Calculated properties

compound	space group	theory	remark	result
chalcopyrite ZnGeP2	-	WC	doubtful	conduction-band effective mass 0.72 m_0
ZnSnO2	P21/m	r²SCAN+D3(BJ)	-	calculated bandgap energy 1.12 eV